Calculated properties

a mean-field microkinetic model on r2SCAN+rVV10//rev-vdW-DF2 (worse than guessing on published processes) gives thermal ALD of W on W(110) from W((CH3)3CN)2(N(CH3)2)2, then AlH3(N(CH3)3) (doses: 10 Pa for 2 s then 100 Pa for 10 s, with 5 s purges) (remark: this model missed its lab check; the model has no sink for the precursor's carbon, so any that stays limits growth; the cycles deposit an excess of the co-reactant's metal, with solid AlN favoured; the co-reactant alone keeps depositing its own metal) a net growth per cycle (GPC) of W at 200 °C of 0.00 atoms/nm², a net growth per cycle (GPC) of W at 300 °C of 0.00 atoms/nm² and a net growth per cycle (GPC) of W at 400 °C of 0.00 atoms/nm².